First-principles data

According to DFT (PBEsol), NaPuCO5 [P6_3/mmc, No. 194] (+1.2% isotropic strain within the (11-20) plane) has an electron effective mass of 4.76 m₀. At the DFT (PBEsol) level, Li2ZnGeSe4 [Pmn2_1, No. 31] shows an electron effective mass of 0.20 m₀. At the TASK level, Ga2Al2B3N7 [Imm2, No. 44] shows an electron effective mass of 0.57 m₀. At the r2SCAN meta-GGA level, CB4Cl6O [R3m, No. 160] (sheared by +1.5% between the [0001] and [11-20] axes) (remark: doubtful: the result may have an error that comes from the set-up or the analysis) shows an electron effective mass of 2.80 m₀. At the DFT (PBEsol) level, Al2Te3 [I4_1md, No. 109] shows an electron effective mass of 0.36 m₀. According to r2SCAN meta-GGA, Ga8P7As [Fmm2] (remark: doubtful) has an electron effective mass of 0.43 m₀. According to r2SCAN meta-GGA, C4H5F2NO2 [P21/c] (at 4.5 GPa) has an electron effective mass of 2.75 m₀. According to r2SCAN meta-GGA, RbKCdO2 [I4mm] has an electron effective mass of 0.71 m₀. At the rev-vdW-DF2 level, NaHS [Cmme, No. 67] (remark: doubtful: it relaxed to a cell whose proportions differ from the given one's by over 8%) shows an electron effective mass of 0.40 m₀. At the DFT-LDA level, C18H12BrN3O3 [P-1, No. 2] (remark: doubtful) shows an electron effective mass of 7.03 m₀. At the DFT-LDA level, C11H12FAtN4O3 [P1, No. 1] (remark: doubtful) shows an electron effective mass of 1.79 m₀. According to rev-vdW-DF2, Mg2HfZrN4 [P2/m] (remark: doubtful) has an electron effective mass of 0.37 m₀.